DFT results

Calculations on Y4MnFeZn2C2 (I4/mmm, No. 139) with PET-OMat-S (machine-learned potential) yield a bulk modulus B of 97 GPa.
Calculations on Al4NAs2Bi (I-4, No. 82) with vdW-DF3-opt2 yield a V/N of 21 Å3/atom.
Calculations on AgAsSe (Pnma) with PBEsol yield a formation energy from the elements of 0.0 eV/atom.
Calculations on GeSSe (Cc) with r2SCAN yield a CBM effective mass of 0.77 m_e.
With PET-OMat-S (machine-learned potential), we obtain for RuIrCu (P4/nmm, No. 129) a Hill shear modulus of 124.8 GPa, a VRH Young's modulus of 317.0 GPa, a second-order elastic constant C11 of 463.8 GPa, a second-order elastic constant C12 of 99.05 GPa, a second-order elastic constant C13 of 169.9 GPa and a second-order elastic constant C33 of 285.9 GPa.
Calculations on CdMg2SeTe2 (I-4m2) with PBEsol yield a directionally averaged hole effective mass (harmonic mean) of 0.327 m_e, a Hill shear modulus of 13.32 GPa, a VRH Young's modulus of 36.07 GPa, a second-order elastic constant C11 of 64.63 GPa and a second-order elastic constant C12 of 27.00 GPa.
Calculations on Ag2CuAsSe4 (I-4, No. 82) with PET-MAD-S 1.6 (machine-learned potential) yield a Hill shear modulus of 13.80 GPa, a VRH Young's modulus of 38.14 GPa, a second-order elastic constant C11 of 68.42 GPa, a second-order elastic constant C12 of 52.06 GPa, a second-order elastic constant C13 of 47.57 GPa and a second-order elastic constant C33 of 58.31 GPa.
With LDA, we obtain for Mg2Ge2As3P (C2, No. 5) a formation energy referenced to the I-42d phases of MgGeP2 and MgGeAs2 of 1.188 meV per atom.